r²SCAN gives Zn2Al2O5 (space group Pmc21) an atomic volume of 10 Å3/atom. r²SCAN predicts that Ta5C3 (space group R-3m) has an atomic volume of 13 Å3/atom. r²SCAN gives Co2Ru5 (space group Cmcm) an atomic volume of 13 Å3/atom. r²SCAN predicts that Nb4BeSi (space group P4/mcc) has an atomic volume of 16 Å3/atom.